First-principles data

ordered In0.5Ga1.5AsN in Pm was studied in LDA (remark: doubtful: it includes the strain energy of another functional's geometry), where its formation energy referenced to the Pm phases of InGa3As4 and InGa3N4 equals 213.4 meV atom⁻¹.